Computed values

Crystal	Symmetry	Method	Result
Sc3Ir2Ag	P4/mmm, #123	r²SCAN	shortest Sc–Ir distance 2.76 angstrom; shortest Sc–Ag distance 3.00 angstrom
U2SnS6	C2/m, #12	r2SCAN+rVV10	electron effective mass along b 7.7 m₀; conduction-band effective mass at 11° from [10−1] 11 m₀; conduction-band effective mass at 9° from [101] 21 m₀
La2Cu3Ga5	Ibam	r²SCAN	average QTAIM atomic volume of La 22.1 Å3; average QTAIM atomic volume of Cu 16.7 Å3; average QTAIM atomic volume of Ga 18.5 Å3
C23H38N2O	C2, #5	r2SCAN+rVV10	energy separation ΔE to the next valence band 0.71 eV
Cs2Rh2NpS6	C2/m, #12	r2SCAN+rVV10	occupied Np 5f band center relative to the valence band maximum -0.66 eV; S 3p orbital occupancy per atom 4.5; occupied S 3p band center relative to the valence band maximum -3.08 eV
YZr2Al	Cmcm, #63	r²SCAN	formation enthalpy -0.20 eV atom⁻¹
Ba(AsF6)2	P1, #1	r2SCAN+rVV10	m*_e (∥ layers) 0.97 m₀; electron DOS mass m_de 0.94 m₀; effective conduction band density of states (300 K) 2.3e+19 per cm³; energy separation between the two lowest conduction bands 0.68 eV; effective hole mass 45 m₀; hole density-of-states effective mass 32 m₀
CaMnSb3	Pbcm	r²SCAN	size of the Mn NMR quadrupolar coupling C_Q 19.7 MHz; maximum manganese nuclear quadrupole resonance (NQR) frequency 5.59 MHz
Nb4V2In3C3	C2/c, #15	r²SCAN	average Bader charge of Nb 1.23 e; average Bader charge of V 1.17 e; average Bader charge of In -0.54 e; average Bader charge of C -1.88 e
MgPtZn2	Pmmn, #59	r²SCAN	CIELAB lightness L* 84; CIELAB a* (+ red, − green) 0.00; b* (CIELAB color) 22; chroma C* 22
Y2Te3	C2/m, #12	r2SCAN+rVV10	out-of-plane hole effective mass (⊥ ab) 0.43 m₀; hole effective mass along [100] 0.52 m₀; hole effective mass along b 0.54 m₀
Rb4KPu3O12	I4/m, #87	r2SCAN+U	spin splitting between the valence band edges 0.44 eV; CBM offset between the two spin channels 0.36 eV
ThAg5	F-43m, #216	r²SCAN	real dielectric function ε_1(633 nm) -7.9; imaginary permittivity ε″ at 633 nm 17
Pt7Cu3	C2/m, #12	r²SCAN	calculated band gap 0.00 eV
BaCaLaBiO6	P42/nnm, #134	r2SCAN shifted to the HSE06 gap	E_onset (direct absorption, α = 1/μm) 4.15 eV; calculated onset energy in excess of the band gap E_g 0.31 eV; E_onset (direct absorption, α = 10/μm) 4.38 eV; α at 589 nm (direct transitions only) 0.00 per μm; ideal solar cell efficiency for a 0.5 μm thick absorber with direct absorption only 0.0 %
Rb3Ca2CdF9	P-3m1, #164	r²SCAN	ab-plane effective electron mass 0.60 m₀; electron m* (∥ c) 0.62 m₀
VNiRhIr	Pmmm, #47	r²SCAN	V spin moment magnitude (with SOC) 0.35 Bohr magnetons; Ni spin moment magnitude (with SOC) 0.50 Bohr magnetons; Rh spin moment magnitude (with SOC) 0.30 Bohr magnetons; Ir spin moment magnitude (with SOC) 0.23 Bohr magnetons; net spin magnetisation including spin-orbit coupling 0.59 μB per formula unit
Hf6PdBi2	P-62m	r²SCAN	shear modulus of elasticity 61.5 GPa; elastic modulus 158 GPa; Poisson ratio 0.29; mass per unit volume 13.4 g/cc; bulk modulus (K) 123 GPa; universal anisotropic index 0.18
SrLa3Ni2O8	Amm2, #38	HSE06	calculated smallest direct band-gap energy E_g,dir 1.57 eV
Pb2Mo(PO4)(P2O7)	P21/c, #14	HSE06	calculated band gap 3.97 eV
Sr2Au4In3Sn	P-4m2, #115	r²SCAN	imaginary part of the interband dielectric function at 3 eV 5.9; imaginary part of the interband dielectric function at 5 eV 5.1
MnFeAl	Pnma, #62	r²SCAN	average Bader charge of Mn 0.00 e; average Bader charge of Fe -1.23 e; average Bader charge of Al 1.22 e
Ni5InAs	P4/mmm, #123	r²SCAN	Ni 3d orbital occupancy per atom 8.9; normalized first moment of the occupied Ni 3d projected density of states about E_F -1.84 eV; In 5s orbital occupancy per atom 1.3; normalized first moment of the occupied In 5s projected density of states about E_F -6.92 eV; In 5p orbital occupancy per atom 2.5; normalized first moment of the occupied In 5p projected density of states about E_F -3.92 eV
Cs8HfMo6O24	C2/m, #12	r2SCAN shifted to the HSE06 gap	E_onset (direct absorption, α = 1/μm) 5.60 eV; calculated onset energy in excess of the band gap E_g 0.02 eV; E_onset (direct absorption, α = 10/μm) 5.89 eV; α at 589 nm (direct transitions only) 0.00 per μm; ideal solar cell efficiency for a 0.5 μm thick absorber with direct absorption only 0.0 %